DFT results

zinc-blende GaAs (F-43m), Se on As's site next to a vacancy of Ga, charge -1, spin 1/2, about Cs symmetry, nucleus: As with 4 Ga at 2.45 to 2.49 Å, 4.17 Å from the atom with the most spin, mean of 2 alike; HSE06 (remark: probably depends on the cell's size; the isotropic part lacks core polarization; in a test radical the isotropic part was over 25% off the all-electron value); smallest-magnitude principal value of the ⁷⁵As hyperfine tensor: 2.35 MHz; principal HFCC A(⁷⁵As), intermediate in magnitude: 3.26 MHz; ⁷⁵As principal hyperfine coupling constant of largest magnitude: 51.8 MHz